DFT results

| crystal | symmetry | case | theory | remark | substitutional energy [eV] |
|---|---|---|---|---|---|
| trigonal Te | P3121 | Bi substituting for Te, 1 in 27 | RPBE | doubtful: it includes the strain energy of another functional's geometry | -0.15 |
| D019 MgCd3 | P63/mmc | Pb substituting for Cd, 1 in 18 | PET-MAD-S 1.6 (machine-learned potential) | doubtful: it relaxed to a cell whose proportions differ from the given one's by over 8% | 0.46 |
| TiWSi4 | F222 | Hf substituting for Ti, 1 in 6 | PET-OMAD-S (machine-learned potential) | - | 0.52 |
| Na14Mn2O9 | P-3 | P(O) center (site 3 of 3), substituted fraction x = 1/9 | DFT (r2SCAN) | doubtful: it includes the strain energy of another functional's geometry | 4.63 |
| lithium niobite | P6_3/mmc | P(O) center, substituted fraction x = 1/16 | DFT (r2SCAN) | - | 6.39 |
| InGaN2 | Cm | C(N) center (site 6 of 6), substituted fraction x = 1/18 | RPBE | doubtful: it includes the strain energy of another functional's geometry | 2.94 |
| TiCoGa5 | P4/mmm | Zr substituting for Ti, 1 in 4 | SevenNet-l3i5 (machine-learned potential) | - | -0.58 |
| Mo5B2Si | Fmmm | Ga(Si) center, substituted fraction x = 1/4 | DFT-LDA | doubtful: it includes the strain energy of another functional's geometry | 0.84 |
| Ti8C5 | R-3m | N(C) center (site 2 of 3), substituted fraction x = 1/20 | DFT (r2SCAN) | - | -2.09 |
| YScGaN3 | P3m1 | Si(Ga) center, substituted fraction x = 1/4 | MACE-MPA-0 (machine-learned potential) | - | -0.25 |
| magnesium monosulfide | P6_3mc | Ag(Mg) center (site 1 of 2), substituted fraction x = 1/16 | DFT (r2SCAN) | - | 4.18 |
| Al6Te2SSe3 | - | As substituting for Se (site 2 of 2) in a sheet, 1 in 9 | DFT (PBEsol) | - | 1.84 |
| C54 titanium disilicide | - | Mn(Ti) center, substituted fraction x = 1/12 | DFT (r2SCAN) | doubtful: it includes the strain energy of another functional's geometry | 1.60 |
| SiGe | Pmma | As(Ge) center (next to 2 Ge and 2 Si), substituted fraction x = 1/16 | DFT (PBEsol) | doubtful: it includes the strain energy of another functional's geometry | 0.46 |
| MgZn3O4 | R-3m | N substituting for O (next to 6 Zn), 1 in 16 | DFT (PBE) | - | 4.43 |
| In3PSb2 | P3m1 | S(Sb) center (site 1 of 2), substituted fraction x = 1/8 | SevenNet-0 (machine-learned potential) | - | -0.79 |
| Hf3TiC4 | Pm-3m | N substituting for C (next to 4 Hf and 2 Ti), 1 in 16 | DFT (r2SCAN) | - | -2.28 |
| Y2Sc3N5 | C2/m | Ti substituting for Sc (site 1 of 2), 1 in 9 | DFT (PBE) | doubtful: it includes the strain energy of another functional's geometry | 0.37 |
| HfTaNbC3 | P-3m1 | Sc(Hf) center, substituted fraction x = 1/6 | WC | doubtful: it includes the strain energy of another functional's geometry | 0.61 |
| B2NP | P3m1 | Ge(P) center, substituted fraction x = 1/9 | optB88-vdW | doubtful: it includes the strain energy of another functional's geometry | 2.45 |
| indium monophosphide | I-4m2 | Sn(In) center, doped at 1 in 16, biaxially strained by +2% in the (001) plane | DFT (PBEsol) | doubtful | 0.76 |
| InGa3Se2S2 | P3m1 | Zn substituting for In, 1 in 4 | PBE+D3(BJ) | - | 0.53 |
| InGaTe2 | R-3m | Pb(In) center, substituted fraction x = 1/13 | DFT (PBEsol) | - | 0.08 |
| tungsten silicide | Immm | Zn(Si) center, doped at 1 in 18, biaxially strained by -0.5% in the (100) plane | PET-OMAD-S (machine-learned potential) | - | 1.05 |